Calculated properties

DFT (PBEsol) gives a 6-atom Zn cluster on monolayer 1T-SnS2 (lowest form found, unreacted with the surface) (remark: the same calculation in r2SCAN+rVV10 missed its lab check) a formation energy per atom relative to the bulk metal of 0.60 eV, an energy released per atom on forming the adsorbed cluster from free gas-phase atoms (positive if exothermic) of 0.98 eV, a reaction energy for dissociation into adsorbed fragments of 4 and 2 atoms of 0.59 eV and a reaction energy for dissociation into adsorbed fragments of 3 and 3 atoms of 0.51 eV. hybrid DFT (HSE06) gives the Zn_Zr defect in orthorhombic zirconium(IV) oxide (ZrO2) [#29] (with the pure elements as reservoirs) (remark: a hybrid suits this metal reservoir poorly; not checked against measurements) an E_form (E_F at midgap) of 7.26 eV, an energetically most favorable charge state, Fermi level halfway between VBM and CBM of -2 e, an E_f(q = +2, E_F = E_VBM) of 7.71 eV, an E_f(q = 0, E_F = E_VBM) of 9.96 eV and an E_f(q = -2, E_F = E_VBM) of 12.79 eV. G0W0 from r²SCAN + r²SCAN relaxation energies gives P on Be's site in wurtzite BeO [P63mc] (remark: an unsure finite-size correction; the host's gap may be too narrow; not converged with the cell's size; not checked against measurements) an ε(-5/-3) − E_v of 9.90 eV. HSE06 ΔSCF on r²SCAN+rVV10 geometries gives a C atom (bonded to 3 H and Si, and to Hf of the surface) of intact adsorbed SiMe3(NHSiMe3) on fluorinated monoclinic HfO2(001), with 7.6 bridging F per nm² (coverage 0.95 per nm²) (remark: not checked against measurements; one of several forms of this termination; the surface is metastable, as it has a lower form) a core-level C 1s binding-energy shift (relative to C bonded to 3 H and Si in gaseous SiMe3(NHSiMe3)) of 0.00 eV. DFT (r2SCAN) gives an O atom (bonded to 2 Ga and 1 Zn; 2.96 Å from the defect) at an O vacancy holding one H (charge +1; as H on metal; the missing O was bonded to 3 Ga; nearest metals Ga at 1.8 Å, Ga at 1.9 Å, Ga at 2.9 Å, Ga at 3.5 Å and Zn at 3.5 Å) in amorphous gallium-zinc oxide (2:1 Ga:Zn) (remark: not checked against measurements; a learned potential made the glass; without the cell's charged background, about 0.2 eV higher per unit of positive charge; with the core hole its sign may differ) an O 1s BE shift (initial state only) vs. mean O BE of the defect-free film of -0.41 eV and an O 1s binding energy shift without final-state effects, relative to the same atom in the absence of the defect of 0.16 eV. ωB97X-D3(BJ) gives the TS for gas-phase protolytic ligand exchange between ZrCl4 and (CH3)3CNH2 forming Zr((CH3)3CNH)Cl3 with release of HCl (singlet path) a breaking zirconium–chlorine bond distance of 3.14 angstrom, a Zr-Cl Mayer bond order (breaking bond) of 0.22, a breaking hydrogen–nitrogen bond distance of 2.37 angstrom, a H-N Mayer bond order (breaking bond) of 0.00, a bond-forming Zr···N distance of 2.00 angstrom and a Mayer bond order of the developing zirconium–nitrogen bond of 1.05. r²SCAN+rVV10 on rev-vdW-DF2 geometries gives an ordered monolayer of the thiol C6H6S (R-SH → RS* + H*, R = phenyl, H* on a surface anion) on clean rutile SnO2(110) (4.66 molecules per nm², 2 per cell) (remark: not checked against measurements; sensitive to the slab's thickness) a grafting energy per molecule from the vapour onto the ungrafted surface (favourable when negative) of -1.71 eV. LAK on r²SCAN+rVV10 geometries predicts that 2H-phase WS2 (P63/mmc) with 2.08% C-for-S substitution (dopant concentration 7.7×10²⁰ cm⁻³) (bulk layered crystal, periodic array of neutral dopants, at the undoped r2SCAN+rVV10 lattice, no spin-orbit coupling) (remark: not checked against measurements) has an energy of the conduction-band valley at fractional position 0.25 along the K→H line relative to the conduction-band minimum, undoped host of 0.164 eV and a doping-induced change in the energy of the conduction valley at 0.25 of the way along K→H relative to the CBM of -0.083 eV. PBEsol on HSE06 geometries predicts that the Sc_Al-C_N complex in wurtzite aluminium nitride (charge 0, spin 1/2, about C3v symmetry, nucleus: N with 4 Al at 1.88 to 1.90 Å, 3.16 Å from the atom with the most spin, mean of 6 alike) has a ¹⁴N isotropic hyperfine coupling constant of -0.37 MHz, an axial part b of the ¹⁴N hyperfine interaction (A∥ = a_iso + 2b) of 0.12 MHz, a C_Q(¹⁴N) of -0.28 MHz and a spin density integrated over the atom's Voronoi cell of 0.000 electrons. optB88-vdW on rev-vdW-DF2 geometries gives an ordered monolayer of the carboxylic acid C9H18O2 (R-COOH → RCOO* + ½ H2, R = octyl) on bare (111)-oriented palladium surface (5.09 molecules per nm², 1 per cell) (remark: this kind of calculation missed its lab check; r2SCAN+rVV10's magnetism here may be an artefact; such changes were mostly too negative; noisy by about 0.05 eV) a work function difference (coated minus uncoated) of -1.34 eV. r²SCAN+rVV10 predicts that Ge/Sn co-substituted Pca2₁ ZrO2 (Ge on 3.12% of cation sites, Sn on 3.12% of cation sites) (stress-free, one quasi-random Zr30GeSnO64 cell) has a cell volume normalized per cation site of 33.88 Å3 and an average anion off-centring along the polar direction, relative to the fluorite sites of 0.257 angstrom. rev-vdW-DF2 predicts that the band of the O-H stretch of OH bonded to In (2 modes per cell) at the reacting site before the step In-O-H* + HfCl4 → In-O-HfCl3* + HCl (earlier: InMe3 binds at O-H and loses Me as CH4, then H2O replaces the grafted group's Me with OH, releasing CH4 (twice)) on alpha-cristobalite SiO2 (101) surface carrying 4.9 × 10¹⁴ single silanols/cm² (1.6 nm² cell) (remark: such values missed their lab check in r2SCAN+rVV10) has an intensity-weighted ⟨ν̃_harm⟩ of 3678 cm^-1. RPBE gives Al-site Co in the Σ5 (210)/[001] symmetric tilt GB of NiAl with the CsCl structure (1.36 solute atoms per nm²) (remark: not checked against measurements) a segregation energy at the most favourable site relative to the corresponding bulk NiAl site, negative if bound of -0.39 eV. PBEsol on rescaled r²SCAN geometries predicts that cleavage on the (01-11) plane of rhombohedral aluminum(III) oxide (Al2O3) [#167] (corundum-type structure, a corrugated cut whose sides interlock by 0.44 Å, with O outermost on both sides) (remark: not checked against measurements; may depend on the slab's thickness) has a relaxed cleavage energy (sum over both faces, 1×1 cell) of 4.35 J/m^2. hybrid DFT (HSE06) predicts that phosphorus vacancy in the vicinity of the interface between a pseudomorphic In0.5Ga0.5As layer and InP(001) (5.2 Å into the InP from interface 1, at a site bonded to 4 In) (remark: one site in one model) has a total spin moment in charge state -1 of 0.00 μ_B and a minimum In–In distance across the vacancy (q = -1) of 3.07 angstrom. rev-vdW-DF2 predicts that CH2CHCH2-precovered Ru(0001) (2.9 CH2CHCH2 per nm²) with adsorbed HCHO (1.02 nm² cell) has a shortest C-Ru distance (adsorbate C, surface Ru) of 2.15 angstrom, a shortest H-Ru distance (adsorbate H, surface Ru) of 1.88 angstrom, a shortest O-Ru distance (adsorbate O, surface Ru) of 2.06 angstrom, a r_max(C–H), adsorbate-internal bonds of 1.20 angstrom and a r(C–O) within the adsorbate of 1.36 angstrom. PBEsol ΔSCF on r²SCAN+rVV10 geometries gives a C atom (in C2H4; bonded to 2 H and C, and to Cu of the surface; one of 2 alike) of the adsorbed product of the step Et* → CH2=CH2* + H* (earlier: Et is adsorbed alone) on bare (111)-oriented copper surface (coverage 1.14 per nm²) (remark: the product may have lower forms) a binding energy of the C 1s photoemission line (zero at the Fermi level, calibrated using one measured line) of 284.04 eV. PBEsol on r²SCAN+rVV10 geometries gives a (0001) slab in vacuum with 6 cation layers cleaved from bulk wurtzite GaN (space group P6_3mc) (2×2 cell, with 4 × (OH⁻ added on the positive face and H⁺ added on the negative face) per 35 Å² cell) (remark: not checked against measurements; the relaxation didn't fully converge; unsure, as the film's gap is nearly or fully closed in r2SCAN+rVV10; includes the effect of the field from its faces' net charge) a slab energy in excess of the bulk crystal and free H2O at 0 K, divided by the total area of both surfaces of 0.192 J/m^2, an E_rel (refs. bulk P63mc WZ and free H2O, 0 K) of 35.0 meV per cation and a H2O uptake energy of the bare film, normalised to the number of charge pairs placed on its faces (negative if favourable) of -3.172 eV. r²SCAN+rVV10 gives a bilayer of BiTeCl (Te-Bi-Cl from the bottom) on BiTeCl (Cl-Bi-Te from the bottom) sliding from AcB CaB to AcB AbC stacking (sites lettered from the bottom, anions in capitals) (remark: not checked against measurements) an energy barrier per unit area for interlayer sliding of 1.358 meV/Å^2, an interlayer shear strength of 281 MPa, a 2D stiffness coefficient C11 of a single layer of 33.0 N/m and a 2D stiffness coefficient C12 of a single layer of 8.3 N/m. TASK predicts that a Si dangling bond (backed by three Si, a centre of the Pb family) with added O near the interface of SiO2 on Si0.75Ge0.25(110) strained to Si (0.8 Å into the Si0.75Ge0.25 from interface 2) (remark: one site in one model; a lower structure may be missing; the passivant also bonds to other atoms; the defect moves or rebonds away from this site; the same calculation in HSE06 missed its lab check) has a thermodynamic charge transition level ε(+1/0) referenced to the Si0.75Ge0.25 valence band maximum of 0.11 eV. hybrid DFT (HSE06) gives the Cd_Ge defect in rutile germanium(IV) oxide (charge -1, spin 1/2, about D2h symmetry, nucleus: Ge with 6 O at 1.87 to 1.91 Å, 5.76 Å from the atom with the most spin, mean of 2 alike) (remark: the isotropic part lacks core polarization) a ⁷³Ge principal hyperfine coupling constant of smallest magnitude of 1.14 MHz, a ⁷³Ge principal hyperfine coupling constant of intermediate magnitude of 1.19 MHz and a ⁷³Ge A-tensor eigenvalue of largest magnitude of 1.21 MHz. ωB97X-D3(BJ) gives the protolytic ligand substitution of MoF5(g) with (CH3)2NNH2(g) that produces Mo(CH3N(CH3)NH)F4(g) and releases HF(g) a reacting Mo-F bond length in reactant 1 of 1.81 angstrom, a first-reactant Mayer bond order for the Mo–F bond that undergoes reaction of 0.96, a Hirshfeld partial charge on the Mo atom of the first reactant of 1.08 e, a H–N interatomic distance for the bond undergoing reaction in the second reactant of 1.01 angstrom and a Mayer's bond order for the reacting hydrogen-nitrogen bond in the second-listed reactant of 0.99. HSE06 ΔSCF on r²SCAN+rVV10 geometries gives an Al atom (in C2H6Al; bonded to 2 C, and to 2 O of the surface) of the adsorbed product of the step O-H* + AlMe3 → O-AlMe2* + CH4 on hydroxylated bixbyite Y2O3(111) surface with 3.1 bridging OH groups per nm² (coverage 0.52 per nm²) (remark: its lab check passed, but had no case like this; its calibration, in a metal, may not carry over; the product may have lower forms) an Al 2p3/2 core ionization energy (relative to the vacuum level of the surface with no adsorbate, calibrated using one experimental peak) of 76.52 eV. r²SCAN+rVV10 gives Fe_1 on Re(0001) a shortest distance to an Re atom at the transition state of the lowest-barrier hop of 2.41 angstrom, a saddle-point height over the outermost atom of the clean surface, lowest-energy hopping path of 1.94 angstrom, a q_Bader(TS), lowest-barrier hop of 0.27 e and a Hirshfeld spin moment (absolute value) of the diffusing adatom at the top of the lowest hopping barrier of 3.24 μ_B.